Boltzmann equation in r2SCAN, with S's mass set to 96 predicts that AlEr2S (#63) (temperature: 300, mass of: S, mass: 96.0) (remark: without scattering by electrons; metallic, and in good metals electrons carry most of the heat; the lattice part leaves out scattering by electrons, so may be too high) has a r2SCAN lattice thermal conductivity κ_lat in the b direction at room temperature from the Boltzmann transport equation with one element's mass altered of 4.25 W/mK and a κ_ph ∥ c (300 K, phonon BTE, DFT-r2SCAN, modified mass for one element) of 7.35 W/mK. Boltzmann equation in r2SCAN, with Hg's mass set to 112.4 gives SnHgCu2SeS3 (#8) (temperature: 300, mass of: Hg, mass: 112.4) (remark: without scattering by electrons) a r2SCAN lattice thermal conductivity κ_lat in the b direction at room temperature from the Boltzmann transport equation with one element's mass altered of 2.79 W/mK and a κ_ph ∥ c (300 K, phonon BTE, DFT-r2SCAN, modified mass for one element) of 2.25 W/mK. Boltzmann equation in r2SCAN, with W's mass set to 58.7 gives wolframite-type WNiO4 (temperature: 300, mass of: W, mass: 58.7) (remark: without scattering by spins) a r2SCAN lattice thermal conductivity κ_lat in the b direction at room temperature from the Boltzmann transport equation with one element's mass altered of 8.62 W/mK and a κ_ph ∥ c (300 K, phonon BTE, DFT-r2SCAN, modified mass for one element) of 14.24 W/mK. Boltzmann equation in r2SCAN+rVV10, with As's mass set to 45.8 gives ZnBeGe2As4 (#121) (temperature: 300, mass of: As, mass: 45.8) (remark: without scattering by electrons) a r2SCAN lattice thermal conductivity κ_lat in the b direction at room temperature from the Boltzmann transport equation with one element's mass altered of 32.76 W/mK and a κ_ph ∥ c (300 K, phonon BTE, DFT-r2SCAN, modified mass for one element) of 25.70 W/mK. Boltzmann equation in r2SCAN, with Te's mass set to 300 predicts that SnLa2Te (#141) (temperature: 300, mass of: Te, mass: 300.0) (remark: without scattering by electrons; metallic, and in good metals electrons carry most of the heat; the lattice part leaves out scattering by electrons, so may be too high) has a r2SCAN lattice thermal conductivity κ_lat in the b direction at room temperature from the Boltzmann transport equation with one element's mass altered of 11.32 W/mK and a κ_ph ∥ c (300 K, phonon BTE, DFT-r2SCAN, modified mass for one element) of 5.89 W/mK. Boltzmann equation in r2SCAN, with Si's mass set to 92.9 predicts that Nb3SiN (#63) (temperature: 300, grain: 20, mass of: Si, mass: 92.9) (remark: without scattering by electrons; metallic, and in good metals electrons carry most of the heat; the lattice part leaves out scattering by electrons, so may be too high) has a r2SCAN lattice thermal conductivity κ_lat in the b direction at room temperature from the Boltzmann transport equation with one element's mass altered of 10.36 W/mK, a κ_ph ∥ c (300 K, phonon BTE, DFT-r2SCAN, modified mass for one element) of 19.22 W/mK and a mean phonon thermal conductivity κ_ph for 20 nm grains at room temperature from the Boltzmann transport equation with r2SCAN force constants and an altered mass for one atomic species of 5.83 W/mK. Boltzmann equation in r2SCAN+rVV10, with Sr's mass set to 300 gives W4SrO12 (#229) (temperature: 300, grain: 20, mass of: Sr, mass: 300.0) (remark: without scattering by electrons; metallic, and in good metals electrons carry most of the heat; the lattice part leaves out scattering by electrons, so may be too high) a r2SCAN lattice thermal conductivity κ_lat in the b direction at room temperature from the Boltzmann transport equation with one element's mass altered of 17.78 W/mK, a κ_ph ∥ c (300 K, phonon BTE, DFT-r2SCAN, modified mass for one element) of 17.78 W/mK and a mean phonon thermal conductivity κ_ph for 20 nm grains at room temperature from the Boltzmann transport equation with r2SCAN force constants and an altered mass for one atomic species of 9.16 W/mK. Boltzmann equation in r2SCAN, with N's mass set to 35 predicts that Nb3N2 (#167) (temperature: 300, mass of: N, mass: 35.0) (remark: without scattering by electrons; metallic, and in good metals electrons carry most of the heat; the lattice part leaves out scattering by electrons, so may be too high) has a r2SCAN lattice thermal conductivity κ_lat in the b direction at room temperature from the Boltzmann transport equation with one element's mass altered of 31.57 W/mK and a κ_ph ∥ c (300 K, phonon BTE, DFT-r2SCAN, modified mass for one element) of 31.21 W/mK. Boltzmann equation in r2SCAN, with Te's mass set to 32 predicts that Dy3TlTe2 (#71) (temperature: 300, mass of: Te, mass: 32.0) (remark: without scattering by electrons; metallic, and in good metals electrons carry most of the heat; the lattice part leaves out scattering by electrons, so may be too high) has a r2SCAN lattice thermal conductivity κ_lat in the b direction at room temperature from the Boltzmann transport equation with one element's mass altered of 20.89 W/mK and a κ_ph ∥ c (300 K, phonon BTE, DFT-r2SCAN, modified mass for one element) of 6.56 W/mK.